First-principles data

m-ZrO₂, Cr_Zr center, q = -2, S = 2, approximate C1 symmetry / PBEsol on HSE06 geometries / summed spin population Σρ(Cr): 3.58 electrons / summed spin population Σρ(O): 0.29 electrons / summed spin population Σρ(Zr): 0.13 electrons